Simulation summary

[ωB97M-V/C-PCM//B3LYP-D4] Ge–Si bond scission in aqueous Ge(SiH3)(OH)2-SiH3, a molecular model of SiGe, by H2O with the aid of H3PO4, 3 further explicit waters, etchant at 1 mol/L, direct path with no adduct (remark: this method missed its lab check; the change with temperature is unreliable; a lower path may exist; ωB97M-V's barriers for Ge and SiGe are far above those from measured etch rates): decadic logarithm of the Eyring–Polanyi rate per bond in s⁻¹ at 80 °C with etchant at 1 mol dm⁻³ = -17.6, decadic logarithm of the Eyring–Polanyi rate per bond in s⁻¹ at 160 °C with etchant at 1 mol dm⁻³ = -14.1
[PBEsol] Al3Ti (titanium trialuminide) [No. 139], aluminum-site copper (Cu_Al), the 4d Al site, D022 structure (remark: not checked against measurements): relative formation energy of Cu (most stable site = 0) under extreme Al-rich conditions, at which a native defect forms at no energy cost = 0.96 eV, relative formation energy of Cu (most stable site = 0) under extreme Ti-rich conditions, at which a native defect forms at no energy cost = 0.00 eV, defect formation energy relative to the lowest-energy Cu site, with chemical potentials halfway between their extremes = 0.00 eV
[LAK on r²SCAN geometries] non-crystalline In-Ga oxide of metal composition In:Ga = 2:1, Ga atom (neighbours O at 1.83, 1.85 and 1.88 Å; H at 1.60 Å; nearest metal Ga at 3.10 Å; 1.6 Å from the defect) at an O vacancy holding one H (charge 0; as H on metal; the missing O was bonded to 2 In and 2 Ga; nearest metals Ga at 1.9 Å, Ga at 2.1 Å, In at 2.2 Å, In at 2.6 Å and Ga at 3.4 Å) (remark: not checked against measurements; a learned potential made the glass; it may ionize in a larger cell; the isotropic part lacks core polarization; this form is never the stable one in HSE06): Ga-69 isotropic HFCC = 368 MHz, smallest-magnitude principal component of the ⁶⁹Ga HFC tensor = 352 MHz, ⁶⁹Ga hyperfine principal value (intermediate in magnitude) = 352 MHz, ⁶⁹Ga hyperfine principal value (largest in magnitude) = 400 MHz
[ωB97M-V//ωB97X-D3(BJ)] SeO(OH)2 + O⁺ dissociation channel of isolated SeO2(OH)2⁺ (remark: not checked against measurements): reaction energy for dissociation at 0 K = 4.88 eV
[HSE06 ΔSCF on r²SCAN geometries] non-crystalline Ga-Zn oxide of metal composition Ga:Zn = 1:1, Ga atom (neighbours O at 1.78, 1.84 and 1.85 Å; H at 1.67 Å; nearest metal Ga at 2.76 Å; 1.67 Å from the defect) at an O vacancy holding one H (charge +1; as H on metal; the missing O was bonded to 3 Ga; nearest metals Ga at 1.7 Å, Ga at 2.0 Å, Ga at 2.7 Å, Zn at 3.2 Å and Zn at 3.2 Å) (remark: not checked against measurements; a learned potential made the glass; without the cell's charged background, about 0.2 eV higher per unit of positive charge): Ga 2p XPS binding energy shift vs. the mean over Ga atoms in the defect-free film = 0.52 eV
[B2GP-PLYP-D3(BJ)//ωB97X-D3(BJ)] F⁻ production by DEA to gas-phase LuOF with LuO as the neutral fragment (remark: not checked against measurements): 0 K thermochemical limit for the reaction = 2.27 eV
[r²SCAN ΔSCF on HSE06 geometries] (001) silicon with Al2O3 over an interlayer of SiO2, mean line of the regular Si atoms inside the amorphous SiO2 on the channel's upper face in a stack (remark: one small model of the interface; includes this model's interface dipole): Si 2p binding energy relative to the Si valence band maximum, calibrated to one measured line = 103.23 eV
[transition-state theory on ωB97M-V//r²SCAN+rVV10] a-HfO2 slab with 6.7 surface OH per nm², reaction O-H* + SiMe2(NMe2)2 → O-SiMe2(NMe2)* + HNMe2 (SiMe2(NMe2)2 = bis(dimethylamino)dimethylsilane), 1.19 nm² cell, gas at 10 Pa (remark: not checked against measurements; one patch of a glass that a learned potential made; other bonds change too): Arrhenius-form activation energy for release of the gaseous product from the surface at 250 °C = 0.50 eV, log10(k_des/s⁻¹) of the gaseous product at 250 °C = 11.8
[ωB97M-V without VV10//ωB97X-D3(BJ)] gaseous MnCp(OH), name: (cyclopentadienyl)(hydroxo)manganese: μ = 1.64 D
[scalar-relativistic r²SCAN] an isolated pair of neutral V and Hg atoms, lowest electronic state found, classical scattering by the repulsive part of the potential, Hg striking V at rest, by laboratory energy (remark: not checked against measurements): nuclear stopping cross section at 494 eV = 736 eV Å², nuclear stopping cross section at 1481 eV = 1370 eV Å², nuclear stopping cross section at 4938 eV = 2550 eV Å², nuclear stopping cross section at 14813 eV = 4140 eV Å²
[one-shot HSE06 on r²SCAN+rVV10 orbitals and geometries] antipolar o-ZrO2 (001) film (Pbca, freestanding, 6 cation layers thick), indexed on a 10.1 × 5.3 × 5.1 Å cell, at -1.5% biaxial strain, bare (remark: this method missed its lab check; the k-mesh can miss a band edge): average bulk-referenced IP of the two surfaces = 7.92 eV
[r²SCAN+rVV10] a-SiO2 slab with 4.1 surface OH per nm², inhibitor layer of hexanethiol (bound by HexSH + OH* → C6H13S* + H2O), 1.45 nm² cell, 0.7 molecules per nm² (remark: one patch of a glass that a learned potential made; the slab has a lower form; this layer may not form): van der Waals surface coverage = 0.32, largest gap diameter = 7.5 angstrom, average elevation of the molecules' outermost atoms above the surface = 1.1 angstrom
[LAK on r²SCAN geometries] non-crystalline In-Ga oxide of metal composition In:Ga = 1:2, O atom (bonded to 1 In and 2 Ga; 3.20 Å from the defect) at interstitial H (charge -1; as a hydroxyl; nearest metals In at 2.4 Å, In at 2.7 Å, In at 2.7 Å, In at 2.8 Å and In at 3.0 Å) (remark: such values missed their lab check; a learned potential made the glass; it may ionize in a larger cell; metals trap two of the electrons, and in HSE06 such forms are almost never as stable as charge +1; includes a lasting rearrangement of the glass): electric quadrupole coupling constant C_Q of the O-17 nucleus = 4.33 MHz
[BEEF-vdW on rev-vdW-DF2 geometries] bare Cu2O(111) surface, ordered monolayer of the thiol C6HF5S (R-SH → RS* + H*, R = pentafluorophenyl, H* on a surface anion), 2.15 molecules per nm², 2 per cell (remark: not checked against measurements; a non-stoichiometric surface may be more stable; includes a rearrangement of the surface): reaction energy per molecule relative to the uncoated surface and gas-phase molecules (negative = favorable) = -1.89 eV
[LAK on r²SCAN geometries] amorphous In-Ga-Zn oxide (In:Ga:Zn = 4:1:1), Zn atom (bonded to 4 O at 1.89 to 2.09 Å), defect-free, quenched sample 4 (remark: such values missed their lab check; a learned potential made the glass; the sign means little, as η is near 1): zinc-67 quadrupolar coupling C_Q = -22.8 MHz
[RPBE] Co at the coincidence interface of Cu(111) with Ta-terminated rock-salt TaN(111), one solute atom per 0.72 nm², matched at 13:9 surface cells, rotated by 13.9°, TaN strained by -2.3% and -2.3% (remark: the same calculation in r2SCAN missed its lab check; an idealized interface, with no sites tried inside the TaN; the partner has distorted; the conductor would break within itself first): ΔW_sep per solute atom (Rice-Wang), solute on the Cu fracture surface, negative for embrittlement = 0.39 eV